Simulation summary

formula & symmetry & case & functional & enthalpy of formation [eV per atom] & lab value \\
\hline
Ba$_{5}$HgSb$_{3}$ & P6$_{3}$/mcm, no. 193 & - & r2SCAN meta-GGA & -1.14 & - \\
BeZnB$_{4}$C$_{4}$ & Pm, no. 6 & - & r2SCAN meta-GGA & -0.02 & - \\
WCrB$_{4}$ & P6/mmm, no. 191 & - & r2SCAN meta-GGA & -0.26 & - \\
SrMnSi2O6 & Imm2 & - & r2SCAN+U & -2.73 & - \\
LiZr$_{3}$Te$_{6}$ & R-3, no. 148 & - & r2SCAN+rVV10 & -1.10 & - \\
Tl$_{2}$Bi$_{2}$S & P-3m1, no. 164 & - & r2SCAN+rVV10 & -0.21 & - \\
MgMnO2(OH)2 & Fdd2 & - & PBE+U & -1.85 & - \\
NiTa2Se7 & C2/m & - & r2SCAN meta-GGA & -0.64 & - \\
NaMnPd$_{2}$O$_{6}$ & C2/m, no. 12 & - & r2SCAN+U & -1.18 & - \\
potassium permanganate & C2/c, no. 15 & no spin & r2SCAN meta-GGA & -1.56 & KMnO4 (Pnma): formation enthalpy = -813.4 kJ/mol, or -1.405 eV/atom (298 K) \\
ZrPtH & Cmcm, no. 63 & - & r2SCAN meta-GGA & -0.80 & - \\
CsRbGeF$_{6}$ & P3m1, no. 156 & - & HSE06 hybrid DFT & -2.87 & - \\
V$_{2}$OTe$_{2}$ & I4/mmm, no. 139 & - & r2SCAN meta-GGA & -1.25 & - \\
low-temperature orthorhombic La$_{2}$NiO$_{4}$ & - & - & PBE+U & -2.95 & - \\
ScVOs$_{2}$B$_{2}$ & P-62m, no. 189 & - & r2SCAN meta-GGA & -0.69 & - \\
Cs$_{2}$RbI$_{3}$ & I4/mmm, no. 139 & - & r2SCAN meta-GGA & -1.75 & - \\
Ca3As4 & P21/c & - & r2SCAN meta-GGA & -1.09 & - \\
KLaSiS$_{4}$ & P2$_{1}$/m, no. 11 & - & DFT (PBE) & -1.49 & - \\
Li$_{9}$Ti$_{10}$Ni$_{10}$Al$_{11}$ & P-4m2, no. 115 & - & r2SCAN meta-GGA & -0.46 & - \\
Sn2SeS & Pmn21 & - & r2SCAN+rVV10 & -0.50 & - \\
Li$_{2}$FeO$_{2}$ & R-3m, no. 166 & - & r2SCAN meta-GGA & -1.65 & - \\
Na$_{2}$Be$_{5}$As$_{4}$ & Cm, no. 8 & - & DFT (PBE) & -0.21 & - \\
RbLi3Br4 & P63mc & - & r2SCAN+rVV10 & -1.71 & - \\
MnRhSn & P6$_{3}$/mmc, no. 194 & - & r2SCAN meta-GGA & -0.40 & - \\